DFT results

## LiNi7 (Fm-3m), on the lattice of PtNi7
LDA (VWN) results
mean density of states in a window of roughly ±0.2 eV centred on EF: 1.295 states/eV per atom
degree of spin polarisation around EF: -66.65 %
largest atomic spin magnetic moment: 0.581 μB

## MgMnNi4Au2N2 (I4/mmm), -3% equibiaxial strain in (100), other strain components zero
r2SCAN results
remark: not the ground state
mean density of states in a window of roughly ±0.2 eV centred on EF: 0.413 states/eV per atom
degree of spin polarisation around EF: -3.55 %
largest atomic spin magnetic moment: 3.089 μB
total energy per atom referenced to zero strain: 29.31 meV atom⁻¹
mean in-plane stress σ∥ (positive = tensile): -14.50 GPa

## B5N4Sb (Imm2), on the lattice of B5N4As
r2SCAN+rVV10 results
mean density of states in a window of roughly ±0.2 eV centred on EF: 0.099 states/eV per atom

## Zr2SSeTe2 (P3m1), uniaxial strain ε = -0.5% along [11-20]
vdW-DF-cx results
mean density of states in a window of roughly ±0.2 eV centred on EF: 0.230 states/eV per atom